formula & symmetry & case & method & remark & result \\
\hline
wurtzite GaN & P63mc & Cd on Ga's site next to Mn on Ga's site, charge -1, spin 2, about Cs symmetry, nucleus: Ga with 4 N at 1.95 Å, 3.18 Å from the atom with the most spin, mean of 2 alike & PBEsol on HSE06 geometries & the sign means little, as η is near 1 & quadrupole coupling eQVzz/h of ⁶⁹Ga -1.85 MHz \\
beta-gallium sesquioxide & - & point defect K_Ga, charge -1, spin 1/2, on the Ga site with 6 O at a mean 2.00 Å, about C1 symmetry, nucleus: Ga with 6 O at 1.94 to 2.08 Å, 4.13 Å from the atom with the most spin & PBEsol on HSE06 geometries & this charge is never the stable one & quadrupole coupling eQVzz/h of ⁶⁹Ga 10.6 MHz; net spin on the atom (in its Voronoi cell) 0.001 electrons \\